First-principles data

1. an isolated pair of neutral Tl atoms, lowest electronic state found: scalar-relativistic r²SCAN energy of the highest occupied orbital at an internuclear distance of 1.6 Å -5.23 eV, energy of the highest occupied orbital at an internuclear distance of 1.8 Å -4.82 eV, energy of the highest occupied orbital at an internuclear distance of 2 Å -4.53 eV, energy of the highest occupied orbital at an internuclear distance of 2.2 Å -4.30 eV, energy of the highest occupied orbital at an internuclear distance of 2.4 Å -4.10 eV, energy of the highest occupied orbital at an internuclear distance of 2.6 Å -3.92 eV
2. the gas-phase dissociation GeCl2(OEt) → GeCl2 + OEt: PBE0-D3(BJ)//ωB97X-D3(BJ) (remark: not checked against measurements; a structure keeps a stray imaginary mode) bond strength (BDE, 0 K) 1.62 eV
3. a-GaZnO (Ga:Zn = 5:1), Ga atom (bonded to 4 O; 3.33 Å from the defect) at an O vacancy (charge +2; the missing O was bonded to 3 Ga and 1 Zn; nearest metals Ga at 2.1 Å, Ga at 2.3 Å, Ga at 2.8 Å, Zn at 2.9 Å and Ga at 3.1 Å): r2SCAN meta-GGA (remark: such values missed their lab check; a learned potential made the glass; includes a lasting rearrangement of the glass) ⁷¹Ga C_Q -13.0 MHz, quadrupole asymmetry parameter η 0.75
4. gaseous Pt(CO)2, name: dicarbonylplatinum: ωB97M-V without VV10//ωB97X-D3(BJ) magnitude of the dipole moment 0.12 D
5. single missing O atom in a stack of monoclinic ZrO2(010) between two TiN(001) electrodes with 5.5 further O atoms per nm², in the m-ZrO2 dielectric, 4.2 Å from the terminating plane of the electrode at interface 2, first shell of 3 Zr, density per area 9.2×10¹³ cm⁻²: LAK (remark: one site in one model; not checked against measurements) defect formation energy, EF set by the metal electrode, μ from the total energy of the O2 molecule 4.68 eV, ΔE for O scavenging from this site into an inner N site of the electrode, displaced N towards or into the interface (negative if favourable) 3.99 eV, ΔE(O at this site + existing V_N in electrode → O on the N site), negative if downhill -0.05 eV, energy to move O from this site to the nearer interface (negative if favorable) 2.73 eV
6. GaN (P63mc) with Zn on 1.39% of the Ga sites (6.1×10²⁰ cm⁻³), periodic array of neutral dopants, at the undoped r2SCAN lattice, no spin-orbit coupling: LAK on r²SCAN geometries (remark: the same calculation in HSE06 missed its lab check) upward shift of the absorption onset energy 0.065 eV
7. substitutional silicon at the Hf site in the 180° polarization domain wall lying on (010) in Pca2_1 Hf0.5Zr0.5O2, with the tetragonal pattern kept and the polar layers in register, cations ordered in planes that alternate along c, at -2% biaxial strain across the polar axis, charge 0, defect at (0, 0, 0) of the non-polar parent's cell, one defect per 53 Å² of wall: PBEsol on r²SCAN+rVV10 geometries (remark: not checked against measurements) energy difference between the two domains (absolute value) 0.005 eV
8. methyl-terminated amorphous SiO2 with residual OH (2.8 Si-CH3 and 1.4 OH per nm²), a model of SiOCH, reaction O-H* + Mo(MeCp)(CO)2(NO) → O-Mo(CO)2(NO)* + MeCpH (Mo(MeCp)(CO)2(NO) = dicarbonyl(methylcyclopentadienyl)(nitrosyl)molybdenum), cell footprint 1.45 nm²: rev-vdW-DF2//r²SCAN+rVV10 (remark: not checked against measurements; one patch of a glass that a learned potential made; the slab may have a lower form) energy of the adsorbed products relative to the separated reactants 0.07 eV, ΔEr for non-interacting reactants going to non-interacting products 1.06 eV, reaction energy including product desorption, relative to the separated reactants, with the surface annealed 0.95 eV, product desorption energy 1.00 eV
9. the gas-phase dissociative electron attachment e⁻ + CF3CH2OCF2CHF2 → CHF2CF2OCH2⁻ + CF3, parent molecule: 1,1,2,2-tetrafluoroethyl 2,2,2-trifluoroethyl ether: B2GP-PLYP-D3(BJ)//ωB97X-D3(BJ) (remark: not checked against measurements) thermochemical reaction threshold ΔE(0 K) 2.96 eV
10. CH3I adsorbed on the Al/Co termination of CoAl(110): RPBE//rev-vdW-DF2 (remark: the same calculation in rev-vdW-DF2 missed its lab check) ΔE_ads (negative for stable adsorption) -0.29 eV, formation energy w.r.t. CH4(g) + HI(g) + H2(g) 0.44 eV
11. clean TiN(100), reaction [C4H9S]* + TiCl4 → Cl* + [C4H9S]TiCl3 at a full inhibitor layer of butanethiol (bound by BuSH → C4H9S* + ½ H2; 5.6 per nm²), less one molecule per cell,, cell footprint 1.78 nm²: rev-vdW-DF2//r²SCAN+rVV10 (remark: not checked against measurements; from a constrained structure, not a true saddle; the reference layer relaxed to a lower form) apparent activation energy relative to the separated reactants 0.86 eV
12. a Si dangling bond (backed by two Si and one O) with added H near the interface of HfO2/nitrided SiO2 on Si(001), 0.4 Å into the Si from interface 4, the lower (001) face of Si against SiO2: HSE06 hybrid DFT (remark: one site in one model) net spin moment, q = 0 0.00 μ_B
13. bare monoclinic HfO2(-111), ligand transfer O* + Hhfac → O-H* + hfac*, which hands hfac to a top Hf atom (originally bonded to 6 O), 1.31 nm² cell: ωB97M-V//r²SCAN+rVV10 (remark: not checked against measurements) adsorption energy of the unreacted molecule (negative = exothermic) -1.42 eV, reaction energy ΔEr from the isolated reactants to the product -2.61 eV, reaction energy (from the separated reactants to the product, in the surface's lowest form found) -3.35 eV
14. β-gallium(III) oxide (C2/m), Sc dopant on a Ga site, oct. Ga site, uncharged, defect conc. 1E20/cm³, direction-averaged: HSE06 (partly with r²SCAN force constants) + T-matrix and Boltzmann transport (remark: the same calculation in r2SCAN missed its lab check; probably a little high, from the phonon mesh) relative decrease in lattice thermal conductivity κL at 300 K 2.5 %, increase in thermal resistivity at 300 K 1.6 m K/kW
15. two-atom system of uncharged V and Kr in free space, most stable electronic state found within the spin-unrestricted approach: scalar-relativistic LDA (remark: unlike r2SCAN's) number of excess majority-spin electrons at a distance of 1.4 Å 3, number of excess majority-spin electrons at a distance of 1.5 Å 3
16. free-standing (011) slab of monoclinic (P21/c) ZrO2 with 8 cation layers, H2O uptake: 4 per 38 Å² per face: PBEsol on r²SCAN+rVV10 geometries (remark: the same calculation in r2SCAN+rVV10 missed its lab check) surface energy per unit area (mean of both faces, relative to the crystal and free H2O at 0 K) -0.58 J/m2, reaction energy per H2O taken up by the bare film (negative if exothermic) -1.226 eV
17. amorphous-phase In2O3, O atom (bonded to 4 In at 2.11 to 2.30 Å), defect-free, melt-quenched sample 2: r2SCAN meta-GGA (remark: such values missed their lab check; a learned potential made the glass) ¹⁷O quadrupole coupling C_Q (eQV_zz/h) -2.04 MHz, quadrupole asymmetry parameter η 0.18
18. Cu substituting for Al at the metastable form of the coincidence interface of Al-terminated θ-CuAl2(001) with N-terminated WC-type TaN(0001), TaN strained 0.1% and -3.7% to fit a 3:15 surface-cell match at 15°, antisite density one per 1.08 nm²: r2SCAN meta-GGA (remark: not checked against measurements; an idealized interface, with no sites tried inside the TaN; the clean interface may be only metastable; a lower structure may exist; the fracture surfaces are metastable; a lower, rearranged form isn't counted; the conductor would break within itself first) free-surface segregation energy of an antisite atom in CuAl2, segregated to the CuAl2 fracture surface (negative if bound) -0.70 eV
19. slab model of the orthorhombic Pca21 Hf0.5Zr0.5O2 (111) surface (free-standing, 6 cation layers), c-axis polarization, Hf and Zr occupying alternate planes, 1×2 lateral cell, adsorbed OH⁻ on the positive face and H⁺ on the negative face, each at a coverage of 2 per 91 Å²: r²SCAN+rVV10 (remark: not checked against measurements) distance between cation planes 1 and 2, counting from the positively polarised side 2.962 angstrom, distance between cation planes 2 and 3, counting from the positively polarised side 2.943 angstrom, distance between cation planes 3 and 4, counting from the positively polarised side 2.947 angstrom, distance between cation planes 4 and 5, counting from the positively polarised side 2.952 angstrom, distance between cation planes 5 and 6, counting from the positively polarised side 2.938 angstrom
20. calcium disilicide (R-3m), Ca-rich by 0.2 at.%: RPBE + transition-state theory with r²SCAN vibrations (remark: the same calculation in r2SCAN missed its lab check on diffusion in compounds; a lower path may exist) activation energy for net-transport (non-tracer) diffusion of Si in the basal plane at 300 °C 0.29 eV, common logarithm of the basal-plane net-transport diffusivity (not the tracer value) of silicon in cm²/s at 100 °C -8.6, common logarithm of the basal-plane net-transport diffusivity (not the tracer value) of silicon in cm²/s at 300 °C -6.8, common logarithm of the basal-plane net-transport diffusivity (not the tracer value) of silicon in cm²/s at 400 °C -6.4
21. diamond cubic Si (Fd-3m), C on Si's site next to interstitial F, charge +1, atom: C with 4 Si at 1.93 to 2.04 Å, part of the defect: PBEsol ΔSCF on r²SCAN geometries (remark: such values missed their lab check; one k-point can split like atoms by about 0.3 eV) C 1s core-level binding energy shift relative to substitutional C on the Si site in charge state 0 0.28 eV
22. the gas-phase dissociative electron attachment e⁻ + As(iPr)Cl2 → AsCl2 + iPr⁻: B2GP-PLYP-D3(BJ)//ωB97X-D3(BJ) (remark: not checked against measurements) thermochemical reaction threshold ΔE(0 K) 2.85 eV
23. W(OH)Cl4 adsorbate on the silicon-terminated (112) face of tetragonal-phase WSi2: r²SCAN+rVV10//rev-vdW-DF2 (remark: the same calculation in rev-vdW-DF2 missed its lab check; the surface itself rearranges; some starts fell apart, so it may be short-lived) formation energy ΔEf with respect to solid tungsten and gaseous HCl, H2O and H2 -4.10 eV
24. IGZO (P2/m), Ga-site vacancy adjacent to a Sn dopant on a Ga site, Ga and Zn ordered in rows, charge -1, spin 1/2, about C1 symmetry, nucleus: O with 1 Ga at 1.88 Å and 1 Zn at 1.99 Å, with the most spin: HSE06 hybrid DFT (remark: this charge is never the stable one) smallest-magnitude principal value of the ¹⁷O hyperfine tensor 76.2 MHz, ¹⁷O A-tensor eigenvalue of intermediate magnitude 77.4 MHz, ¹⁷O principal hyperfine coupling constant (largest in magnitude) -292 MHz, core-polarization contribution to the ¹⁷O isotropic hyperfine coupling constant 106 MHz
25. Hf0.5Zr0.5O2:Ba (Pca2₁, 9.38% cation-site substitution, 4.69% of O sites vacant for charge balance), zero stress, one Zr15Hf14Ba3O61 special quasirandom structure (SQS): GGA-PBEsol (remark: not checked against measurements; a more distorted form of the stress-free polar phase is lower) unit-cell dimension a 5.286 angstrom, b-axis length 5.066 angstrom, cell length c 5.168 angstrom
26. reaction Al(N(CH3)2)3I* → Al(N(CH3)2)2I* + N(CH3)2* on Al-terminated γ-TiAl(110): r²SCAN+rVV10//rev-vdW-DF2 (remark: the same calculation in rev-vdW-DF2 missed its lab check; the slab's lower magnetic state isn't used) activation energy from the adsorbed reactant 0.61 eV
27. fragmentation of surface-bound Mo(C6H6)(NH3) into surface-bound Mo(C6H6) and NH3 on the (001) face of beta-Mo2N terminated by molybdenum and nitrogen: harmonic transition-state theory on rev-vdW-DF2 (remark: this method missed its lab check on barriers; close to its periodic image, so may depend on the cell's size) log10(k1/s⁻¹), forward step, T = 200 °C 5.9, log10(k1/s⁻¹), forward step, T = 300 °C 7.1, log10(k1/s⁻¹), forward step, T = 400 °C 7.9
28. amorphous InGaZnO_x (In/Ga/Zn molar ratio 1/3/6), Zn atom (bonded to 5 O at 1.95 to 2.23 Å), defect-free, melt-quenched sample 2: HSE06 on r²SCAN geometries (remark: such values missed their lab check; a learned potential made the glass) ⁶⁷Zn quadrupole coupling C_Q (eQV_zz/h) 15.3 MHz
29. TiO2 in the rutile structure with Al on 2 of the Ti sites and 1 O site left vacant in 16 formula units, lowest arrangement found, (001) film at 0% biaxial strain, space group Fmm2, the ideal rutile cell's axes a ≤ b, single domain at 0 K and fixed strain: r²SCAN+rVV10 with PBEsol's Born charges and ε∞ (remark: this method missed its lab check; functionals disagree on whether it's polar; the cell is polar, so this may be a frozen ferroelectric's response; undoped rutile TiO2 comes out much too soft) large-signal out-of-plane permittivity over ±1 MV/cm 218, induced OOP polarization at a bias field of 1 MV/cm 19.20 μC/cm2, out-of-plane energy storage density at 1 MV/cm 6.53 J/cm³
30. gas-phase reaction Te(NEtMe)2 → Te(NHMe)(NEtMe) + C2H4: transition-state theory on PBE0-D3(BJ) (remark: not checked against measurements) log10[k∞(200 °C)/s⁻¹] -15.0, log10[k∞(300 °C)/s⁻¹] -10.0, log10[k∞(400 °C)/s⁻¹] -6.5
31. NH2(ads) → NH(ads) + H(ads) on Ir(111) with a preadsorbed NH density of 5.8 nm⁻², 1.03 nm² of surface per periodic cell: optB88-vdW//rev-vdW-DF2 (remark: not checked against measurements) ΔE_rxn (species adsorbed separately) 0.03 eV
32. Ni in place of one Ta atom 2.2 Å below the Ta(110) surface: BEEF-vdW on rescaled rev-vdW-DF2 geometries (remark: the same calculation in rev-vdW-DF2 missed its lab check on pure metals) energy of substituting an atom from ferromagnetic solid nickel for tantalum, with the removed atom going to solid tantalum 0.35 eV, energy change on moving the impurity to this site from an equivalent site 4.6 Å below the surface 0.32 eV